DFT results

Compound  Symmetry  Case  Theory  Remark  Result
rutile cell of 16 TiO$_2$ formula units with substitution of 1 W for Ti and 2 N for O  -  lowest arrangement found, stress-free, space group Fmm2, the ideal rutile cell's axes a ≤ b  r²SCAN+rVV10  not checked against measurements; undoped rutile TiO2 comes out much too soft; includes local shifts around the defects  average polar shift of Ti in the a direction 0.000 Å; average b-axis polar displacement of titanium atoms 0.000 Å; polar displacement parallel to c averaged over titanium sites 0.049 Å
antipolar orthorhombic (Pbca) HfO2 with Mg on 6.25% of the cation sites and W on 6.25% of the cation sites  -  stress-free, one quasi-random Hf28Mg2W2O64 cell  r²SCAN+rVV10  -  mean atomic charge of Mg from Bader analysis 1.78 e; mean atomic charge of Hf from Bader analysis 2.73 e; mean atomic charge of W from Bader analysis 3.15 e; mean atomic charge of O from Bader analysis -1.35 e
wurtzite AlN  P63mc  Ga on Al's site next to Mg on Al's site, charge 0, spin 1/2, about Cs symmetry, nucleus: N with 3 Al at 1.84 to 1.88 Å and 1 Mg at 1.99 Å, 3.31 Å from the atom with the most spin, mean of 2 alike  r²SCAN on HSE06 geometries  -  Voronoi spin population of the atom 0.051 electrons
isolated Al adatom on graphene under 3% biaxial tensile strain  -  -  r²SCAN+rVV10  this method missed its lab check on barriers  hopping barrier along the easiest diffusion direction 0.102 eV
MoN  #62  fluorine trapped by the nitrogen vacancy, F next to 6 Mo and 2 N  r²SCAN  -  lowest of the three local vibrational mode energies of F (host atoms fixed) 31 meV; F LVM energy (middle of 3 modes, fixed host) 39 meV; highest F vibrational frequency ħω in the rigid-lattice approximation 42 meV
free-standing Hf$_{0.5}$Zr$_{0.5}$O$_2$ slab (parent phase: polar orthorhombic Pca21, orientation: (011), cation layers: 8)  -  polar axis c, Hf and Zr in alternate planes, 1×2 cell, with 1 × (O²⁻ added on the positive face and O²⁻ taken off on the negative face) per 75 Å² cell  LDA on r²SCAN+rVV10 geometries  not checked against measurements; the bare film is only metastable  total-energy difference from the pristine slab per charge pair introduced at the surfaces (negative = stabilizing) -1.129 eV
(110) surface of germanium with every outermost atom terminated by a single hydrogen atom  -  etch step (*Ge)GeF3 → *GeF + GeF2(g) (GeF2 leaving; once the site has reacted with 2 HF), 1.36 nm² cell  r²SCAN+rVV10  may include the relief of strain in an etched pit  new Ge-F bond length in the product 1.78 Å
the second transition state in the aqueous cleavage of the Ge-O bond of GeH(SiH3)2-OH (a cluster model of SiGe) by acid hydrolysis with H3O⁺  -  3 further explicit waters, etchant at 1 mol/L, associative path; at this point: Ge-O breaks and H transfer  ωB97M-V/SMD//B3LYP-D4  -  Wiberg bond order between the central Ge and the leaving O 0.11; IAO-derived charge of the germanium center 0.45 e; IAO charge q(O) of the leaving atom -0.75 e
Mn-substituted wurtzite ZnO (33.3% cation-site substitution)  -  stress-free, one quasi-random Zn32Mn16O48 cell, uniform polarization reversal through the layered hexagonal structure  GGA-PBEsol  not checked against measurements; an electronic state is unsure; a structure has almost no gap, so the k-mesh may be too coarse  polarisation switching barrier 91.2 meV per formula unit; ΔE between final and initial polarization states, E$_{final}$ − E$_{initial}$, with dopants kept on their original sites 0.1 meV per formula unit
Zr(NEtMe)4 adsorbed on hydroxylated wurtzite ZnO(0001), with 5.6 bridging OH per nm²  -  coverage 0.69 per nm², intact  r²SCAN+rVV10  partly dissociated, with a bond stretched by over 18%; the slab has an unscreened polarization field; a bond of the surface opens  shortest Zr(adsorbate)-O(surface) bond length 2.21 Å; shortest N(adsorbate)-Zn(surface) bond length 2.03 Å; largest Zr-N bond length change, adsorbed minus free molecule 0.374 Å; largest C-N bond length change, adsorbed minus free molecule 0.021 Å; largest C-H bond length change, adsorbed minus free molecule 0.017 Å
N on O's site near the interface of Al2SiO5 on GaN(0001)  -  0.8 Å into the amorphous Al2SiO5 from interface 1, the Ga face, (0001), of GaN against Al2SiO5, at a site bonded to 2 Al + 1 Ga  r²SCAN  one site in one model; shallow levels aren't counted  energetically favoured charge state with E$_F$ at the top of the GaN valence band 2 e; equilibrium charge state with E$_F$ at the conduction band edge of GaN -1 e
W(110), with half a layer of O in threefold hollows (2×1)  -  surface W atom (bonded to O and 10 W, and to O of the adsorbate; 1.2 Å below the adsorbate-free surface's top heavy atom; one of 2 alike) beside reacted HCOOH (split into CH2O (on W) and O (on W)), coverage 0.88 per nm²  r²SCAN ΔSCF on r²SCAN+rVV10 geometries  its lab check passed, but had no case like this; other products may be lower  E$_B$(W 4f7/2) (E$_F$ = 0, calibrated to one experimental line) 31.71 eV; W 4f7/2 relative binding energy (substrate line set to zero) 0.32 eV; initial-state part of BE(W 4f7/2) − BE(substrate W 4f7/2) 0.42 eV; core-hole screening contribution to the W 4f7/2 BE shift relative to the substrate signal -0.10 eV
surface reaction SiClI$_2$(a) → SiI$_2$(a) + Cl(a) on the Si termination of HfSi(210) (unit cell axes b < c < a)  -  -  harmonic transition-state theory on optB88-vdW//rev-vdW-DF2  the same calculation in rev-vdW-DF2 missed its lab check on barriers; only an estimate, as no saddle converged  200 °C forward rate constant, log10(k/s⁻¹) 10.7; 300 °C forward rate constant, log10(k/s⁻¹) 11.1; 400 °C forward rate constant, log10(k/s⁻¹) 11.3; log10 k$_b$ (s⁻¹ per site, unit coverages) at 300 °C 6.5
bimolecular gas-phase addition step BCl$_3$ + MoOCl$_3$ → Mo(BCl$_2$O)Cl$_4$  -  -  r²SCAN-D4//ωB97X-D3(BJ)  not checked against measurements  relative enthalpy of the transition state at 298 K, doublet path, step 1/2, versus separated reactants -2.5 kJ/mol
GaP  -  Hf-on-Ga substitution, net spin 1 μB at charge 0 and 2 μB at charge -1  DD-r²SCAN  such barriers missed their lab check, and real ones can be far lower  classical barrier to electron trapping by the defect in charge state 0, from configuration-coordinate curves 0.13 eV; Marcus barrier height for electron trapping at the defect with charge 0 0.13 eV
MgZnO$_2$ (Pmc21) with 12.5% of the Zn sites occupied by W (2.6×10²¹ cm⁻³)  -  ordered alloy, periodic array of neutral dopants, at the undoped r2SCAN lattice, site symmetry m, no spin-orbit coupling  LAK on r²SCAN geometries  not checked against measurements; the host is distorted throughout the cell; another form is close in energy, and other methods may prefer it; the valence band edge is ill-defined  mean energy of the second-lowest majority-spin tungsten d level in the conduction band above the valence band maximum 6.88 eV; lowest energy of the second-lowest majority-spin W d-like level lying in the conduction band, measured from the valence-band maximum 5.04 eV; top of the second-lowest majority-spin W d-derived conduction-band level, measured from the valence band maximum 8.68 eV; occupation of the second-lowest resonant W d level in the conduction band, spin-majority channel 0.0 %; fraction of the second-lowest majority-spin W d conduction-band state localized on W 36 %